Formula	Space group	Case	Method	Remark	Result	experiment
ordered Nb0.5Ta0.5	Cmmm	lattice parameters set to NbMo values	WC	-	density of states within about 0.2 eV of the Fermi energy 1.330 states/eV per atom; ⟨v_F⟩ 5.637 10⁵ m/s	-
Y4CoCuS2	Amm2	+1.5% biaxial strain parallel to (001)	WC	-	density of states within about 0.2 eV of the Fermi energy 0.614 states/eV per atom; elastic strain energy 5.495 meV atom⁻¹; mean biaxial stress (tension positive) 2.722 GPa	-
CrMoSi3C5	R3m	-	PBEsol	-	density of states within about 0.2 eV of the Fermi energy 0.176 states/eV per atom; spin polarization P close to the Fermi level 18.42 %; maximum local spin moment 1.936 μB	-
Bi2FeAlO6	P4/mmm	-	LDA	-	density of states within about 0.2 eV of the Fermi energy 0.415 states/eV per atom; spin polarization P close to the Fermi level -75.59 %; maximum local spin moment 1.583 μB	-
HfV5	Cmmm	-	rev-vdW-DF2	-	density of states within about 0.2 eV of the Fermi energy 1.720 states/eV per atom	-
Ag3In2Sn3	R-3m	-	HISS	doubtful: it relaxed to a cell whose proportions differ from the given one's by over 8%	density of states within about 0.2 eV of the Fermi energy 0.290 states/eV per atom	-
Zr4MnPd3	P4/mmm	-	r²SCAN	-	density of states within about 0.2 eV of the Fermi energy 0.874 states/eV per atom	-
Ta4AuC2As	P-6m2	+0.8% biaxial strain parallel to (0001)	optB86b-vdW	-	density of states within about 0.2 eV of the Fermi energy 0.334 states/eV per atom	-
TiNbNi2Zn2	P-3m1	+0.75% biaxial strain parallel to (0001)	WC	-	density of states within about 0.2 eV of the Fermi energy 0.486 states/eV per atom	-
CuPtNi2Al2	Amm2	+1.6% uniaxial strain along [001], other dimensions held	r²SCAN	-	density of states within about 0.2 eV of the Fermi energy 0.418 states/eV per atom; elastic strain energy 2.449 meV atom⁻¹; σ (uniaxial, tension positive) 3.786 GPa	-
In2Ga2NAs3	P3m1	-	v2-sregTM	-	density of states within about 0.2 eV of the Fermi energy 0.133 states/eV per atom	-
Ge3Si2C	Cm	6 GPa	PBEsol	-	density of states within about 0.2 eV of the Fermi energy 0.107 states/eV per atom	-
beta-MoNi4	-	+2% biaxial strain parallel to (110)	LDA	-	density of states within about 0.2 eV of the Fermi energy 1.067 states/eV per atom	-
TaMnPd6	P4/mmm	at 15 GPa	HSE06	-	density of states within about 0.2 eV of the Fermi energy 0.206 states/eV per atom; spin polarization P close to the Fermi level 15.91 %; maximum local spin moment 4.414 μB	-
TaRuPt4	F-43m	-	MS-B86bl	doubtful	density of states within about 0.2 eV of the Fermi energy 0.588 states/eV per atom	-
AuPbBi	P3m1	+2% biaxial strain parallel to (0001)	MS0	-	density of states within about 0.2 eV of the Fermi energy 0.403 states/eV per atom; ⟨v_F⟩ 9.176 10⁵ m/s; mean biaxial stress (tension positive) 1.058 GPa	-
Hf5RhIr4	P4/mmm	-	PBEsol	-	density of states within about 0.2 eV of the Fermi energy 0.774 states/eV per atom	-
CoCu4In	F-43m	-	LDA	-	density of states within about 0.2 eV of the Fermi energy 0.777 states/eV per atom; spin polarization P close to the Fermi level -46.81 %; maximum local spin moment 0.956 μB	-
Sc2ZrPd	P4/mmm	under biaxial strain of +1% in the (001) plane, other dimensions fixed	LAK	-	density of states within about 0.2 eV of the Fermi energy 1.051 states/eV per atom; ⟨v_F⟩ 3.051 10⁵ m/s	-
1T-titanium(IV) selenide	P-3m1	uniaxially strained by -0.75% along [11-20]	rev-vdW-DF2	-	density of states within about 0.2 eV of the Fermi energy 0.335 states/eV per atom; ⟨v_F⟩ 3.821 10⁵ m/s; elastic strain energy 0.453 meV atom⁻¹; σ (uniaxial, tension positive) -0.753 GPa	-
Sb3Te4	R-3m	-	rev-vdW-DF2	-	density of states within about 0.2 eV of the Fermi energy 0.527 states/eV per atom	-
Hf5AlC2	P-6m2	-	MVS	-	density of states within about 0.2 eV of the Fermi energy 0.305 states/eV per atom	-
LiK2F6	P-62m	-	PBEsol	doubtful: a missing or small moment may come from starting with too little spin, or none	density of states within about 0.2 eV of the Fermi energy 1.864 states/eV per atom	-
TaTiNb5Pd	Immm	uniaxially strained by +2.4% along [100]	r²SCAN	-	density of states within about 0.2 eV of the Fermi energy 1.282 states/eV per atom; elastic strain energy 3.566 meV atom⁻¹; σ (uniaxial, tension positive) 2.667 GPa	-
Au2AgPd2Zn2	C2/m	-	rev-vdW-DF2	-	density of states within about 0.2 eV of the Fermi energy 0.289 states/eV per atom	-
cubic Laves phase NpIr2	-	-	PBEsol	-	density of states within about 0.2 eV of the Fermi energy 2.346 states/eV per atom; spin polarization P close to the Fermi level 62.59 %; maximum local spin moment 3.399 μB	ordered moment = 0.6 μB (cubic Laves phase (MgCu2 type), for Np, neutron diffraction or Mössbauer)
VPtSe3Te	Cm	-	r²SCAN+D3(BJ)	-	density of states within about 0.2 eV of the Fermi energy 0.182 states/eV per atom; spin polarization P close to the Fermi level 15.06 %; maximum local spin moment 1.361 μB	-
ordered Sn0.5Ge0.125Si0.375	P3m1	2 GPa	PBEsol	-	density of states within about 0.2 eV of the Fermi energy 0.281 states/eV per atom	-
UCuP2	I4/mmm	+4.5% biaxial strain in the (001) plane, other dimensions held	PBEsol+SOC	doubtful	density of states within about 0.2 eV of the Fermi energy 1.413 states/eV per atom; maximum local spin moment 1.211 μB; max. abs. orbital moment on a single atom 1.726 μB	-
Sc3CuO	Cmcm	6 GPa	r²SCAN	-	density of states within about 0.2 eV of the Fermi energy 0.805 states/eV per atom	-
Sr2Zn4GeSi3	P-4m2	under biaxial strain of +2% in the (001) plane, other dimensions fixed	WC	-	density of states within about 0.2 eV of the Fermi energy 0.213 states/eV per atom; elastic strain energy 7.624 meV atom⁻¹; mean biaxial stress (tension positive) 2.989 GPa	-
HgSbTe2	Amm2	-	mBEEF	-	density of states within about 0.2 eV of the Fermi energy 0.397 states/eV per atom; ⟨v_F⟩ 8.475 10⁵ m/s	-